Simulation summary

Q: What does CCSD(T)//ωB97X-D3(BJ) give for ion-pair production in the gas phase (e + GeClBr2 → GeClBr⁺ + Br⁻ + e) (remark: not checked against measurements)?
A: The minimum energy thermochemically required for the reaction at 0 K is 8.00 eV.

Task: estimate the B2GP-PLYP-D3(BJ)//ωB97X-D3(BJ) result for the gas-phase DI channel e⁻ + AsH2(NH2) → 2e⁻ + AsH(NH2)⁺ + H (remark: not checked against measurements).
Answer: minimum energy thermochemically required for the reaction at 0 K 10.14 eV

Task: estimate the PBE0-D3(BJ)//ωB97X-D3(BJ) result for the gas-phase DI channel e⁻ + MoHCl → 2e⁻ + MoCl⁺ + H (remark: not checked against measurements).
Answer: minimum energy thermochemically required for the reaction at 0 K 10.50 eV

Task: estimate the B2GP-PLYP-D3(BJ)//ωB97X-D3(BJ) result for the gas-phase dissociative ionization e⁻ + Ti(MeCp)Cl3 → TiCl3 + MeCp⁺ + 2 e⁻ (remark: not checked against measurements; a ground state's spin is unsure).
Answer: minimum energy thermochemically required for the reaction at 0 K 11.45 eV

Q: What does CCSD(T)//ωB97X-D3(BJ) give for the gas-phase ion-pair formation e⁻ + IrF3Cl → IrF3⁺ + Cl⁻ + e⁻ (remark: not checked against measurements; includes a large, rough spin-orbit shift; a ground state's spin is unsure)?
A: The minimum energy thermochemically required for the reaction at 0 K is 10.13 eV.

Q: What does PBE0-D3(BJ)//ωB97X-D3(BJ) give for the gas-phase dissociative ionization e⁻ + CuCl(NCMe) → Cu(NCMe) + Cl⁺ + 2 e⁻ (NCMe: acetonitrile) (remark: not checked against measurements)?
A: The minimum energy thermochemically required for the reaction at 0 K is 18.02 eV.

Task: estimate the ωB97M-V//ωB97X-D3(BJ) result for the gas-phase dissociative ionization e⁻ + SeH(SiMe3) → Se(SiMe3) + H⁺ + 2 e⁻ (remark: not checked against measurements).
Answer: minimum energy thermochemically required for the reaction at 0 K 16.69 eV

Task: estimate the B2GP-PLYP-D3(BJ)//ωB97X-D3(BJ) result for ion-pair production in the gas phase (e + AlH3(CO) → AlH2(CO)⁺ + H⁻ + e) (remark: not checked against measurements).
Answer: minimum energy thermochemically required for the reaction at 0 K 9.48 eV

Q: What does PBE0-D3(BJ)//ωB97X-D3(BJ) give for the Mo(CO)2⁻ + PH3 channel of dissociative attachment to Mo(CO)2(PH3) in the gas phase (remark: not checked against measurements)?
A: The minimum energy thermochemically required for the reaction at 0 K is 0.68 eV.

Task: estimate the PBE0-D3(BJ)//ωB97X-D3(BJ) result for dissociative electron attachment to gas-phase In(O)H yielding H⁻ and InO (remark: not checked against measurements).
Answer: minimum energy thermochemically required for the reaction at 0 K 1.73 eV

Q: What does B2GP-PLYP-D3(BJ)//ωB97X-D3(BJ) give for the gas-phase dissociative ionization e⁻ + C2F5Br → C2F5 + Br⁺ + 2 e⁻ (parent molecule: bromopentafluoroethane) (remark: this method's mean absolute error is over its lab check's limit)?
A: The minimum energy thermochemically required for the reaction at 0 K is 14.47 eV.

Task: estimate the B2GP-PLYP-D3(BJ)//ωB97X-D3(BJ) result for the gas-phase dissociative ionization e⁻ + Hf(OtBu)4 → Hf(OtBu)3 + OtBu⁺ (rearranged) + 2 e⁻ (remark: not checked against measurements).
Answer: minimum energy thermochemically required for the reaction at 0 K 11.19 eV

Q: What does CCSD(T)//ωB97X-D3(BJ) give for the process HfCl2(NH2)2(g) + e⁻ → HfCl(NH2)2(g) + Cl⁺(g) + 2e⁻ (remark: not checked against measurements)?
A: The minimum energy thermochemically required for the reaction at 0 K is 18.25 eV.

Q: What does B2GP-PLYP-D3(BJ)//ωB97X-D3(BJ) give for the gas-phase dissociative ionization e⁻ + iBu → CH3CH(CH)CH3 + H⁺ + 2 e⁻ (parent molecule: isobutyl radical) (remark: not checked against measurements)?
A: The minimum energy thermochemically required for the reaction at 0 K is 18.12 eV.

Q: What does PBE0-D3(BJ)//ωB97X-D3(BJ) give for ion-pair production in the gas phase (e + WOCl2 → WOCl⁺ + Cl⁻ + e) (remark: not checked against measurements; a ground state's spin is unsure)?
A: The minimum energy thermochemically required for the reaction at 0 K is 9.65 eV.

Task: estimate the ωB97M-V//ωB97X-D3(BJ) result for the process RhCl(NH2)(g) + e⁻ → Rh(NH2)(g) + Cl⁺(g) + 2e⁻ (remark: not checked against measurements; a ground state's spin is unsure).
Answer: minimum energy thermochemically required for the reaction at 0 K 16.35 eV

Task: estimate the B2GP-PLYP-D3(BJ)//ωB97X-D3(BJ) result for the gas-phase dissociative ionization e⁻ + GaCl(NH2) → Ga(NH2)⁺ + Cl + 2 e⁻ (remark: not checked against measurements).
Answer: minimum energy thermochemically required for the reaction at 0 K 10.94 eV

Q: What does ωB97M-V//ωB97X-D3(BJ) give for the gas-phase dissociative electron attachment e⁻ + ReO2F2 → ReOF2⁻ + O (remark: not checked against measurements; a ground state's spin is unsure)?
A: The minimum energy thermochemically required for the reaction at 0 K is 3.78 eV.

Task: estimate the PBE0-D3(BJ)//ωB97X-D3(BJ) result for the gas-phase dissociative electron attachment e⁻ + Cu(OH)(dmap) → Cu(OH) + dmap⁻ (dmap: 1-dimethylamino-2-propoxo) (remark: not checked against measurements).
Answer: minimum energy thermochemically required for the reaction at 0 K 1.61 eV

Q: What does CCSD(T)//ωB97X-D3(BJ) give for the gas-phase dissociative electron attachment e⁻ + BH2Et → BHEt⁻ + H (remark: not checked against measurements; a ground state's spin is unsure)?
A: The minimum energy thermochemically required for the reaction at 0 K is 4.20 eV.

Task: estimate the r2SCAN-D4//ωB97X-D3(BJ) result for the gas-phase dissociative electron attachment e⁻ + GaMe2I → GaMeI + CH3⁻ (remark: not checked against measurements).
Answer: minimum energy thermochemically required for the reaction at 0 K 3.00 eV

Task: estimate the ωB97M-V//ωB97X-D3(BJ) result for the gas-phase dissociative ionization e⁻ + WOCl4(NHMe2) → WOCl3(NHMe2)⁺ + Cl + 2 e⁻ (remark: not checked against measurements).
Answer: minimum energy thermochemically required for the reaction at 0 K 9.96 eV

Task: estimate the PBE0-D3(BJ)//ωB97X-D3(BJ) result for the gas-phase dissociative ionization e⁻ + SiMe2(OH) → SiMe2 + OH⁺ + 2 e⁻ (remark: not checked against measurements).
Answer: minimum energy thermochemically required for the reaction at 0 K 17.32 eV

Task: estimate the CCSD(T)//ωB97X-D3(BJ) result for the dissociative attachment process e + TaHF → H + TaF⁻ in the gas phase (remark: not checked against measurements; a ground state's spin is unsure).
Answer: minimum energy thermochemically required for the reaction at 0 K 2.08 eV